{"formula": "Fe3Ni", "sg": "Cmmm, No. 65", "xc": "PET-OMat-S (machine-learned potential)", "volume [Å³/atom]": 11.4}
{"formula": "La3LuBiSb3", "sg": "Amm2, No. 38", "xc": "PBEsol", "volume [Å³/atom]": 32.3}
{"formula": "Na2Zn2AsP", "sg": "P-4m2", "xc": "r²SCAN", "volume [Å³/atom]": 19.6}
{"formula": "SnSiO4", "sg": "P312, No. 149", "case": "P312 order with 12% unlike pairs", "xc": "MACE-MPA-0+D3(BJ) (machine-learned potential)", "volume [Å³/atom]": 19.7}